First-principles data

Formula & System & Theory & Remark & Result \\
\hline
bare wurtzite ZnO(10-10) & ordered monolayer of the phosphonic acid C2H7O3P (R-PO(OH)2 → RPO3H* + H*, R = ethyl, H* on a surface anion), 2.98 molecules per nm², 1 per cell & rev-vdW-DF2 & - & average number of bonds to the surface 2 per molecule; average O–Zn bond length (molecule–surface) 1.96 Å \\
bare (10$\bar{1}$0)-oriented AlN surface & ordered monolayer of the thiol C2H6S (R-SH → RS* + H*, R = ethyl, H* on a surface anion), 3.24 × 10¹⁴ molecules/cm², 1 per cell & rev-vdW-DF2 & - & average number of bonds to the surface 2 per molecule; average S–Al bond length (molecule–surface) 2.48 Å \\
bare (100)-oriented TiN surface & ordered monolayer of the carboxylic acid C7HF5O2 (R-COOH → RCOO* + ½ H2, R = pentafluorophenyl), 2.8 × 10¹⁴ molecules/cm², 1 per cell & rev-vdW-DF2 & - & average number of bonds to the surface 2 per molecule; average O–Ti bond length (molecule–surface) 2.09 Å \\
bare Au(111) & ordered monolayer of the carboxylic acid C7H6O2 (R-COOH → RCOO* + ½ H2, R = phenyl), 3.43 molecules per nm², 1 per cell & rev-vdW-DF2 & without the herringbone reconstruction & average number of bonds to the surface 2 per molecule; average O–Au bond length (molecule–surface) 2.24 Å \\
clean α-Al$_2$O$_3$(0001) surface & ordered monolayer of the carboxylic acid C8H8O2 (R-COOH → RCOO* + H*, R = benzyl, H* on a surface anion), 5.11 × 10¹⁴ molecules/cm², 2 per cell & rev-vdW-DF2 & includes a rearrangement of the surface & average number of bonds to the surface 2 per molecule; average O–Al bond length (molecule–surface) 1.92 Å \\
bare (111)-oriented rhodium surface & ordered monolayer of the sulfonic acid C6H6O3S (R-SO3H → RSO3* + ½ H2, R = phenyl), 4.02 × 10¹⁴ molecules/cm², 2 per cell & rev-vdW-DF2 & - & average number of bonds to the surface 3 per molecule; average O–Rh bond length (molecule–surface) 2.21 Å \\
bare tetragonal SrTiO3(001), SrO-ended & ordered monolayer of the thiol C6H6S (R-SH → RS* + H*, R = phenyl, H* on a surface anion), 4.95 × 10¹⁴ molecules/cm², 3 per cell & rev-vdW-DF2 & protons moved, so the layer isn't quite the equation's product & average number of bonds to the surface 2 per molecule; average S–Sr bond length (molecule–surface) 3.10 Å \\
bare Ti(0001) & ordered monolayer of the carboxylic acid C7H6O2 (R-COOH → RCOO* + ½ H2, R = phenyl), 3.85 molecules per nm², 2 per cell & rev-vdW-DF2 & r2SCAN+rVV10's magnetism here may be an artefact; a carboxylate has bent over, and binds through its carbon too; without spin, though the layer may be magnetic & average number of bonds to the surface 9 per molecule; average O–Ti bond length (molecule–surface) 2.12 Å; average C–Ti bond length (molecule–surface) 2.39 Å \\
TiO$_2$ (anatase, (101) surface, no adsorbates) & ordered monolayer of the thiol C6HF5S (R-SH → RS* + H*, R = pentafluorophenyl, H* on a surface anion), 2.07 × 10¹⁴ molecules/cm², 2 per cell & rev-vdW-DF2 & - & average number of bonds to the surface 2 per molecule; average S–Ti bond length (molecule–surface) 2.46 Å; average F–Ti bond length (molecule–surface) 2.55 Å \\